First-principles data

[PBEsol ΔSCF on r²SCAN+rVV10 geometries] am-InGaZnO₄ with a surface OH concentration of 6.9 per nm², C atom (in CH3O; bonded to 3 H and O) of reacted MeOH (split into CH3O (on Ga) and H (on O)), coverage 0.86 per nm² (remark: its lab check passed, but had no case like this; one small patch, and a learned potential made the glass; the surface is metastable, as it has a lower form; other products may be lower): C 1s binding energy (referenced to the vacuum level of the adsorbate-free surface, calibrated to one measured line) = 290.91 eV